HISS predicts that a (100)-oriented Pd2 Y3 surface [#127] (film 15.4 angstroms in thickness) (remark: doubtful: it includes the strain energy of another functional's geometry) has a surface energy γ of 1.20 J/m^2.

hybrid DFT (HSE06) predicts that Hf1 La1 Rh2 [#123] has a calculated band gap of 0.00 eV.

hybrid DFT (HSE06) gives the neutral point defect V(As) in As1 Mn1 Rb1 [#129] (cell size N_atoms = 24) (remark: doubtful: this method may have relaxed the cell to another structure than the given one) a density of electronic states g(E) within roughly 0.4 eV on either side of the Fermi level of 0.200 states/eV per atom, a DOS spin polarization near E_F of -3.14 %, a net spin magnetic moment per cell of 1.639 μ_B and a largest local spin magnetic moment μ_spin of 4.292 μ_B.

HISS predicts that Hf2Ti2BiSb [I4mm] has a density of electronic states g(E) within roughly 0.4 eV on either side of the Fermi level of 0.445 states/eV per atom.

optPBE-vdW gives a (001)-oriented Au1 Cu3 In1 surface [#74] (film 6.4 angstroms in thickness) a work function of 4.32 eV.

DFT (PBEsol) predicts that the point defect Nb(Ti) (site 3 of 3) in C5 Cr1 Ta1 Ti3 [#160] (1 out of 12) (remark: doubtful: the cells may differ in a second way, such as a distortion that only some of them made, so their differences needn't come from the stated change) has a substitution energy of 0.02 eV.

LAK predicts that Hg substituting for Al (next to 2 Ni and 6 Ru) in Ru6NiAl7 [R-3] (1 in 14) has a density of electronic states g(E) within roughly 0.4 eV on either side of the Fermi level of 0.601 states/eV per atom.

DFT (r2SCAN) gives the point defect Sb(Ge) (12-fold site) in Ge7 V10 [#162] (1 out of 14) a substitution energy of 1.17 eV.

HISS gives the (001) surface of La2YNi [Pnma] (9.4 Å film) a calculated band gap of 0.00 eV.

vdW-DF-cx gives Cr1 Ru3 [#187] a density of electronic states g(E) within roughly 0.2 eV on either side of the Fermi level of 0.988 states/eV per atom and an average Fermi velocity of 4.339 10⁵ m/s.

vdW-DF3-opt1 predicts that a (010)-oriented La2 Si1 Zn1 surface [#11] (film 6.2 angstroms in thickness) has a density of electronic states g(E) within roughly 0.2 eV on either side of the Fermi level of 1.119 states/eV per atom.

hybrid DFT (HSE06) gives the (11-20) surface of Pb2CdSn2S5 [R-3m] (8.1 Å film) a calculated band gap of 1.81 eV.

GAM predicts that a (100)-oriented Cu1 Ni1 Pt1 Ta1 surface [#119] (film 5.7 angstroms in thickness) has a density of electronic states g(E) within roughly 0.2 eV on either side of the Fermi level of 0.965 states/eV per atom.

HSE12s+SOC predicts that a (100)-oriented Ag4 Au3 Mg2 surface [#12] (film 8.7 angstroms in thickness) has a calculated band gap of 0.00 eV.

MS-PBEl predicts that Bi4 Cs3 H4 Rb1 [#1] has a m_e* of 0.41 m_0.

hybrid DFT (HSE06) predicts that Au1 Sb1 Sr2 [#225] has a calculated smallest direct gap of 0.960 eV.

DFT (r2SCAN) gives the point defect Hf(Zr) (15-fold site) in Ir1 N1 Zr3 [#63] (1 out of 18) a substitution energy of -0.06 eV.

r2SCAN+SOC gives a (001)-oriented Cu1 Nb1 Te2 surface [#11] (film 20.6 angstroms in thickness) a work function of 4.20 eV.

DFT (r2SCAN) predicts that In1 O3 Sb1 [#161] has a formation energy from the elements of -1.60 eV/atom.

DFT (r2SCAN) gives a (001)-oriented Co3 Ni2 Pt1 surface [#141] (film 21.0 angstroms in thickness) a net spin moment of 1.29 Bohr magnetons per atom.

DFT (PBEsol) predicts that the point defect C(N) (site 1 of 2) in Ge1 N3 Ti4 [#194] (doped with 16.7% carbon) has a density of electronic states g(E) within roughly 0.4 eV on either side of the Fermi level of 0.403 states/eV per atom.

r2SCAN-L predicts that SrPt4Ga2 [P42/mnm] has a density of electronic states g(E) within roughly 0.4 eV on either side of the Fermi level of 0.378 states/eV per atom.

MACE-MPA-0 (machine-learned potential) predicts that Ag1 Co4 Mn1 Se6 Te2 [#160] has a formation energy from the elements of -0.28 eV/atom.

r2SCAN+rVV10 gives the neutral point defect Zn(Si) in O8 Si2 Sn1 Zn2 [#12] (26-atom simulation cell, with respect to the elemental phases) an E_form of 6.21 eV.